Task: estimate the r2SCAN+rVV10 result for Cs<sub>3</sub>Cd<sub>2</sub>F<sub>7</sub> in P4/mmm, tetragonal.
Answer: magnetic moment 0.00 μB/atom